Calculated properties

Within LC-ωPBE-D3(BJ)/SMD//B3LYP-D4, silicon–silicon bond cleavage of SiH3–SiH3 by F⁻ in water, modelling silicon (microsolvated by 2 extra waters, 1 mol/L etchant, associative route) (remark: this method missed its lab check) is found to have a Gibbs free energy of association of the separated reactants into the reactant complex at 25 °C of 32.3 kJ/mol, a ΔG of TS1 for Si-F bond formation at 25 °C with respect to the separate reactants of 50.2 kJ/mol, a G(first intermediate, adduct) − G(separated reactants) at 25 °C of 45.6 kJ/mol, a ΔG(IM2) relative to isolated reactants (bond cleaved, new group on central atom, T = 25 °C) of 97.7 kJ/mol, a Gibbs free energy change ΔG from the free reactants to the 3rd intermediate (bond broken, central atom bearing a new group) at 25 °C of 91.1 kJ/mol and a ΔG(TS4) vs. separated reactants (H transfer, 25 °C) of 84.7 kJ/mol.